{"compound": "Sn5Se6", "space_group": "No. 12", "method": "DFT-r2SCAN", "average volume per atom [Å³ per atom]": 28}
{"compound": "AlSn3Cu2", "space_group": "No. 42", "system": "-3.6% [010] uniaxial strain, lateral dimensions fixed", "method": "DFT-r2SCAN", "electronic density of states near the Fermi level (within about 0.2 eV) [states/eV per atom]": 0.322, "strain energy [meV/atom]": 11.16, "stress along the uniaxial loading direction (positive for tension) [GPa]": -5.452}
{"compound": "Ti2InSi", "space_group": "No. 123", "method": "MS1", "ΔEf [eV/atom]": -0.4}
{"compound": "Pb3ZnS3Te", "space_group": "No. 6", "method": "DFT-r2SCAN", "effective mass of electrons [m0]": 0.59}